Computed values

r2SCAN+rVV10 predicts that the band of the O-H stretch of weakly hydrogen-bonded OH bonded to Si (2 modes per cell) at the reacting site before the step O-HfCl3* + MeNH2 → O-HfCl2(NHMe)* + HCl (earlier: HfCl4 binds at O-H and loses Cl as HCl) on hydroxylated (101) face of α-cristobalite SiO2 with 4.9 OH nm⁻² present as single silanols (A_cell = 1.6 nm²) (remark: not checked against measurements) has an infrared intensity (per cell, field normal to the surface) of 82 km/mol.
DFT (PBEsol) predicts that the band of the bend of OH bonded to two Hf (the 2nd highest in wavenumber of 4 such; one mode per cell) at the reacting site after the step O-HfCl3* + H2O → O-HfCl2(OH)* + HCl (earlier: HfCl4 binds at O-H and loses Cl as HCl) on hydroxylated monoclinic HfO2(-111), with 2.3 terminal OH and 2.3 bridging OH per nm² (1.3 nm² cell) (remark: not checked against measurements; the product may have lower forms; rough, from few k-points) has an infrared intensity (per cell, summed over both in-plane directions) of 270 km/mol.
DFT (PBEsol) gives the band of the O-H stretch of hydrogen-bonded OH bonded to two Al (one mode per cell) at the reacting site before the step O-H* + O-SiMe2(NMe2)* → (O)2SiMe2* + HNMe2 (earlier: SiMe2(NMe2)2 binds at O-H and loses NMe2 as HNMe2) on hydroxylated α-Al2O3(0001) (15.3 bridging OH/nm²) (A_cell = 1.4 nm²) (remark: not checked against measurements) an infrared intensity (per cell, field normal to the surface) of 120 km/mol.
r2SCAN+rVV10 gives the band of the umbrella of CH3 bonded to Ga and Mo (one mode per cell) at the reacting site after the step GaMe3 → GaMe2* + Me* on bare Mo(110) surface (A_cell = 1.1 nm²) (remark: not checked against measurements; the product may have lower forms) an infrared intensity (per cell, field normal to the surface) of 0.2 km/mol.